Cs2CdTiSe4 in Imm2 by r²SCAN with independent particles and HSE06's gap => independent-particle electronic dielectric constant 4.45, Abbe no. 9.8, spread in the absorption edge across light polarizations 0.22 eV, theoretical maximum solar cell efficiency for a film 500 nm thick 3.1 %, α(589 nm) 0.00 per μm
tetragonal LaZnSbO in P4/nmm by r²SCAN+rVV10 with independent particles and HSE06's gap => independent-particle electronic dielectric constant 10.24, spread in the absorption edge across light polarizations 0.54 eV, theoretical maximum solar cell efficiency for a film 500 nm thick 3.5 %, α(589 nm) 2.03 per μm